Simulation summary

Q: What does harmonic transition-state theory on r2SCAN+rVV10//rev-vdW-DF2 give for the surface reaction CH3C(CH2)O_ads → CH3CO_ads + CH2_ads over Cu(111) (remark: the same calculation in rev-vdW-DF2 missed its lab check on barriers)?
A: The log10 of the forward rate constant in s⁻¹ at 200 °C is -3.2, the log10 of the forward rate constant in s⁻¹ at 300 °C is -0.4, the log10 of the forward rate constant in s⁻¹ at 400 °C is 1.6 and the log10 of the backward rate constant in site⁻¹ s⁻¹ at 300 °C and unit coverages is 10.9.

Q: What does harmonic transition-state theory on RPBE//rev-vdW-DF2 give for the elementary step CH3CH(CH2)NC(CH3)NCH(CH3)CH3* → CH3CH(CH3)NC(CH3)N* + CH3CHCH2* on NiAl(110) with mixed Al/Ni termination?
A: The log10 of the forward rate constant in s⁻¹ at 200 °C is 3.7, the log10 of the forward rate constant in s⁻¹ at 300 °C is 5.4, the log10 of the forward rate constant in s⁻¹ at 400 °C is 6.7 and the log10 of the backward rate constant in site⁻¹ s⁻¹ at 300 °C and unit coverages is 0.5.

Task: estimate the harmonic transition-state theory on rev-vdW-DF2 result for the reaction cyclo[CCH(O)CH2CH2CCHCH2CH2]* → cyclo[CCH(O)CH2CH2CCHCH2CH]* + H* on Ir(111) (remark: this method missed its lab check on barriers).
Answer: log10 of the forward rate constant in s⁻¹ at 200 °C 12.2, log10 of the forward rate constant in s⁻¹ at 300 °C 12.4, log10 of the forward rate constant in s⁻¹ at 400 °C 12.5 and log10 of the backward rate constant in site⁻¹ s⁻¹ at 300 °C and unit coverages 6.0

Q: What does harmonic transition-state theory on optB88-vdW//rev-vdW-DF2 give for the elementary step C6H6* + O* → cyclo-CCHCHCHCHCH* + OH* over Ru(10-15) (remark: the same calculation in rev-vdW-DF2 missed its lab check on barriers)?
A: The log10 of the forward rate coefficient in s⁻¹ per surface site at 200 °C, for unit coverages of the reactants is -2.1, the log10 of the forward rate coefficient in s⁻¹ per surface site at 300 °C, for unit coverages of the reactants is 0.5, the log10 of the forward rate coefficient in s⁻¹ per surface site at 400 °C, for unit coverages of the reactants is 2.3 and the log10 of the backward rate constant in site⁻¹ s⁻¹ at 300 °C and unit coverages is 2.4.

Task: estimate the harmonic transition-state theory on r2SCAN+rVV10//rev-vdW-DF2 result for the reaction TiCpCl2* → TiCl2* + (Cp)* on Si-terminated C49-TiSi2(021) (axes a < c < b) (remark: the same calculation in rev-vdW-DF2 missed its lab check on barriers; the surface itself rearranges; a much lower path may exist; DFT didn't follow the whole path).
Answer: log10 of the forward rate constant in s⁻¹ at 200 °C -7.6, log10 of the forward rate constant in s⁻¹ at 300 °C -3.9 and log10 of the forward rate constant in s⁻¹ at 400 °C -1.3

Q: What does harmonic transition-state theory on RPBE//rev-vdW-DF2 give for the formation of RhO* and hfac* from RhO(hfac)* on the Rh(111) substrate (hfac: hexafluoroacetylacetonate)?
A: The log10 of the forward rate constant in s⁻¹ at 200 °C is 3.5, the log10 of the forward rate constant in s⁻¹ at 300 °C is 5.1, the log10 of the forward rate constant in s⁻¹ at 400 °C is 6.3 and the log10 of the backward rate constant in site⁻¹ s⁻¹ at 300 °C and unit coverages is 10.6.

Q: What does harmonic transition-state theory on rev-vdW-DF2 give for the Cl-transfer step from adsorbed AlH2Cl to the Mo(110) surface, AlH2Cl* → AlH2* + Cl* (remark: this method missed its lab check on barriers; no saddle, as the path falls straight to the products)?
A: The log10 of the forward rate constant in s⁻¹ at 200 °C is 12.2, the log10 of the forward rate constant in s⁻¹ at 300 °C is 12.2, the log10 of the forward rate constant in s⁻¹ at 400 °C is 12.2, the log10 of the backward rate constant in site⁻¹ s⁻¹ at 300 °C and unit coverages is 10.3 and the log10 of the probability of reaction per surface impingement from the gas at 300 °C is 0.0.

Q: What does harmonic transition-state theory on optB88-vdW//rev-vdW-DF2 give for MoO2(NH2)Cl2_ads + H_ads → MoO2(NH2)Cl_ads + HCl_ads on Mo2N(001) (β phase, Mo/N-terminated) (remark: the same calculation in rev-vdW-DF2 missed its lab check on barriers; close to its periodic image, so may depend on the cell's size; only an estimate, as no saddle converged)?
A: The log10 of the forward rate coefficient in s⁻¹ per surface site at 200 °C, for unit coverages of the reactants is -3.7, the log10 of the forward rate coefficient in s⁻¹ per surface site at 300 °C, for unit coverages of the reactants is -0.5, the log10 of the forward rate coefficient in s⁻¹ per surface site at 400 °C, for unit coverages of the reactants is 1.7 and the log10 of the backward rate constant in site⁻¹ s⁻¹ at 300 °C and unit coverages is 5.9.

Task: estimate the harmonic transition-state theory on RPBE//rev-vdW-DF2 result for the reaction CH3CCHCCH3* → CH3CCHCCH2* + H* on Al/Ir-terminated IrAl(110).
Answer: log10 of the forward rate constant in s⁻¹ at 200 °C 0.2, log10 of the forward rate constant in s⁻¹ at 300 °C 2.3, log10 of the forward rate constant in s⁻¹ at 400 °C 3.8 and log10 of the backward rate constant in site⁻¹ s⁻¹ at 300 °C and unit coverages 5.9

Q: What does harmonic transition-state theory on rev-vdW-DF2 give for the reaction CHCHC* → C2H2* + C* on Si-terminated hexagonal MoSi2(10-11) (remark: this method missed its lab check on barriers; the saddle has no imaginary mode on a rigid slab; the barrier may be too low, as DFT didn't follow the whole path)?
A: The log10 of the forward rate constant in s⁻¹ at 200 °C is -4.5, the log10 of the forward rate constant in s⁻¹ at 300 °C is -1.3, the log10 of the forward rate constant in s⁻¹ at 400 °C is 0.9 and the log10 of the backward rate constant in site⁻¹ s⁻¹ at 300 °C and unit coverages is 0.1.

Task: estimate the harmonic transition-state theory on r2SCAN+rVV10//rev-vdW-DF2 result for the dissociation of CHCCH* into CHCC* and H* on N-terminated ε-TaN(10-11) (remark: the same calculation in rev-vdW-DF2 missed its lab check on barriers).
Answer: log10 of the forward rate constant in s⁻¹ at 200 °C 6.1, log10 of the forward rate constant in s⁻¹ at 300 °C 7.5, log10 of the forward rate constant in s⁻¹ at 400 °C 8.5 and log10 of the backward rate constant in site⁻¹ s⁻¹ at 300 °C and unit coverages 3.5

Task: estimate the harmonic transition-state theory on RPBE//rev-vdW-DF2 result for the surface reaction CH3N(C)CH2CO_ads → CH3N(C)CH2_ads + CO_ads over Ni(111).
Answer: log10 of the forward rate constant in s⁻¹ at 200 °C 9.1, log10 of the forward rate constant in s⁻¹ at 300 °C 10.0, log10 of the forward rate constant in s⁻¹ at 400 °C 10.6 and log10 of the backward rate constant in site⁻¹ s⁻¹ at 300 °C and unit coverages 5.5

Task: estimate the harmonic transition-state theory on RPBE//rev-vdW-DF2 result for the reaction WO((CH3)3CN)* → WO* + (CH3)3CN* on W(110) (remark: an earlier saddle may be higher).
Answer: log10 of the forward rate constant in s⁻¹ at 200 °C 0.0, log10 of the forward rate constant in s⁻¹ at 300 °C 2.1, log10 of the forward rate constant in s⁻¹ at 400 °C 3.7 and log10 of the backward rate constant in site⁻¹ s⁻¹ at 300 °C and unit coverages 3.8

Task: estimate the harmonic transition-state theory on rev-vdW-DF2 result for the surface reaction SiClF* → SiF* + Cl* on the Si-terminated MnP-type RhSi(011) surface (axes b < a < c) (remark: this method missed its lab check on barriers).
Answer: log10 of the forward rate constant in s⁻¹ at 200 °C 9.2, log10 of the forward rate constant in s⁻¹ at 300 °C 9.9, log10 of the forward rate constant in s⁻¹ at 400 °C 10.3 and log10 of the backward rate constant in site⁻¹ s⁻¹ at 300 °C and unit coverages 9.8

Task: estimate the harmonic transition-state theory on rev-vdW-DF2 result for the reaction HCHO* → CH2* + O* on Al-terminated θ-CuAl2(001) (remark: this method missed its lab check on barriers).
Answer: log10 of the forward rate constant in s⁻¹ at 200 °C 7.3, log10 of the forward rate constant in s⁻¹ at 300 °C 8.4, log10 of the forward rate constant in s⁻¹ at 400 °C 9.3, log10 of the backward rate constant in site⁻¹ s⁻¹ at 300 °C and unit coverages -6.9 and log10 of the probability of reaction per surface impingement from the gas at 300 °C 0.0

Q: What does harmonic transition-state theory on rev-vdW-DF2 give for the reaction TiCpN* → Ti(Cp)* + N* on N/Ti-terminated TiN(100) (remark: this method missed its lab check on barriers)?
A: The log10 of the forward rate constant in s⁻¹ at 200 °C is -16.9, the log10 of the forward rate constant in s⁻¹ at 300 °C is -11.5, the log10 of the forward rate constant in s⁻¹ at 400 °C is -7.8 and the log10 of the backward rate constant in site⁻¹ s⁻¹ at 300 °C and unit coverages is 11.9.

Q: What does harmonic transition-state theory on r2SCAN+rVV10//rev-vdW-DF2 give for decomposition of adsorbed CNH2 to adsorbed NH2 and adsorbed atomic carbon on Si-terminated TaSi2(10-12) (remark: the same calculation in rev-vdW-DF2 missed its lab check on barriers; the surface itself rearranges)?
A: The log10 of the forward rate constant in s⁻¹ at 200 °C is 1.0, the log10 of the forward rate constant in s⁻¹ at 300 °C is 3.1, the log10 of the forward rate constant in s⁻¹ at 400 °C is 4.7 and the log10 of the backward rate constant in site⁻¹ s⁻¹ at 300 °C and unit coverages is -2.4.

Task: estimate the harmonic transition-state theory on optB88-vdW//rev-vdW-DF2 result for the surface reaction cyclo[C(CH2CH3)(SiCl3)CHCHCHCH](ads) → cyclo[C(CH2CH3)(SiCl2)CHCHCHCH](ads) + Cl(ads) on NiSi(111) with mixed Ni/Si termination (remark: the same calculation in rev-vdW-DF2 missed its lab check on barriers).
Answer: log10 of the forward rate constant in s⁻¹ at 200 °C 0.3, log10 of the forward rate constant in s⁻¹ at 300 °C 2.6, log10 of the forward rate constant in s⁻¹ at 400 °C 4.2, log10 of the backward rate constant in site⁻¹ s⁻¹ at 300 °C and unit coverages -9.7 and log10 of the probability of reaction per surface impingement from the gas at 300 °C -2.4

Q: What does harmonic transition-state theory on optB88-vdW//rev-vdW-DF2 give for the decomposition of the AlCl adsorbate to Al and Cl adatoms on cobalt (0001) (remark: the same calculation in rev-vdW-DF2 missed its lab check on barriers)?
A: The log10 of the forward rate constant in s⁻¹ at 200 °C is 4.7, the log10 of the forward rate constant in s⁻¹ at 300 °C is 6.0, the log10 of the forward rate constant in s⁻¹ at 400 °C is 7.0, the log10 of the backward rate constant in site⁻¹ s⁻¹ at 300 °C and unit coverages is 10.9 and the log10 of the probability of reaction per surface impingement from the gas at 300 °C is 0.0.